Formula & Space group & Theory & Result \\
\hline
SrCa5Ge2Se4S4 & Cm & r2SCAN+rVV10 & modulus of elasticity in shear 30 GPa; modulus of elasticity in tension 75 GPa \\
CsSc3O5 & Pnma, orthorhombic & r2SCAN meta-GGA & volumetric mass density 4.45 g/cm^3; energy above the lowest-energy combination of other phases -8 meV/atom; E_coh per atom 6.44 eV atom⁻¹ \\
BaS & P63/mmc, hexagonal & the study of doping limits (r2SCAN, against HSE06's band edges) & p-type Fermi-level pinning energy above the valence-band maximum -0.01 eV; n-type doping limit below the CBM -1.39 eV; higher of the two doping limits, each measured into the gap from its band edge -0.01 eV \\
V2GaB2 & Cmmm, orthorhombic & DFT (PBEsol) & mean atomic volume 10 Å³/atom \\